| Crystal | System | Theory | Remark | Result |
|---|---|---|---|---|
| a-HfO2 (6.7 OH/nm²) | reaction C6H4N3* + H* → benzotriazole at a full inhibitor layer of benzotriazole (bound by benzotriazole + OH* → C6H4N3* + H2O; 4.2 per nm²), slab cell with a surface area of 1.19 nm² | transition-state theory on r2SCAN+rVV10 | this method missed its lab check on layers' densities and losses; one patch of a glass that a learned potential made; the loss may only thin the layer | log10 of the net rate per site in s⁻¹, ignoring competing reactions (150 °C) 3.8; log10 of the net rate per site in s⁻¹, ignoring competing reactions (250 °C) 6.3; log10 of the net rate per site in s⁻¹, ignoring competing reactions (350 °C) 8.0; log10 of the net rate per site in s⁻¹, ignoring competing reactions (450 °C) 9.1 |
| a-SiO2 (4.1 OH/nm²) | reaction O-H* + NiCp2 → O-Ni(C5H5)* + CpH (NiCp2 = bis(cyclopentadienyl)nickel), 10 Pa gas pressure, 1.45 nm² cell | transition-state theory on r2SCAN+rVV10 | this method missed its lab check on sticking probabilities; one patch of a glass that a learned potential made; the reference surface relaxed to a lower form; the slab has a lower form | log10 of the reverse rate constant in s⁻¹ (250 °C) 8.6; log10 of the reaction probability per collision (250 °C) -5.8 |